Computed values

ThRu2B2 [No. 70]
functional: PBE
calculated density: 10.12 g cm⁻³
E_compound − E_competing phases: -28 meV atom⁻¹
cohesive energy per atom: 7.03 eV atom⁻¹
density of states at the Fermi level: 0.31 per eV per atom

Cs2NaTiCl6 [No. 225]
functional: PBE
calculated density: 3.09 g cm⁻³
E_compound − E_competing phases: 4 meV atom⁻¹
cohesive energy per atom: 3.53 eV atom⁻¹

Pd5SnP [No. 123]
functional: r2SCAN
calculated density: 10.37 g cm⁻³
E_compound − E_competing phases: -35 meV atom⁻¹
cohesive energy per atom: 4.43 eV atom⁻¹
density of states at the Fermi level: 0.44 per eV per atom

LaOBr [No. 129]
functional: r2SCAN+D3
calculated density: 6.11 g cm⁻³
E_compound − E_competing phases: -177 meV atom⁻¹
lab value: density = 6.11 g/cm³ (PbFCl type, X-ray density from lattice constants, X-ray diffraction)